ZrNiGa (P-62m) by DFT (r2SCAN) -> formation enthalpy -0.7 eV/atom